[HSE] CuNiTi6 in P4/mmm, tetragonal: density of states within about 0.4 eV of the Fermi energy = 0.814 states/eV per atom
[r²SCAN] Ir2RhW in Amm2, orthorhombic, gold at the iridium position (site 2 of 3), 1 in 16: density of states within about 0.4 eV of the Fermi energy = 0.610 states/eV per atom
[r2SCAN+SOC] GaRh4Sc2Zn in P4/mmm, tetragonal: density of states within about 0.4 eV of the Fermi energy = 0.315 states/eV per atom
[r²SCAN] HfTaSe2Te2 in P-1, neutral Se-on-Te antisite (next to 1 Hf and 2 Ta), 24-atom cell: density of states within about 0.4 eV of the Fermi energy = 0.435 states/eV per atom